First-principles data

With r2SCAN, we obtain for Mg5Pd6Si [Cmmm, no. 65] a bare plasma frequency ω_pl of 6.24 eV, an rms Fermi velocity ⟨v_F²⟩^(1/2) of 7.81 ×10⁵ m/s, a ρ_0λ product of 10.4 ×10⁻¹⁶ Ω m², a minimum unscreened plasma frequency of 5.57 eV, a largest intraband plasma frequency of 6.60 eV and a product of resistivity and electron mean free path along the most favourable axis of 9.52 ×10⁻¹⁶ Ω m². With r2SCAN, we obtain for Fe2MnAl [P4mm] a bare plasma frequency ω_pl of 4.97 eV, an rms Fermi velocity ⟨v_F²⟩^(1/2) of 4.22 ×10⁵ m/s, a ρ_0λ product of 10.8 ×10⁻¹⁶ Ω m², a minimum unscreened plasma frequency of 4.96 eV, a largest intraband plasma frequency of 4.97 eV and a product of resistivity and electron mean free path along the most favourable axis of 10.4 ×10⁻¹⁶ Ω m².